Crystal  Symmetry  Method  Average on-site IFC (Tl) [N/m]  Average on-site IFC (As) [N/m]  Average on-site IFC (S) [N/m]
rhombohedral Tl3AsS3  R3m  r2SCAN+rVV10  31  183  86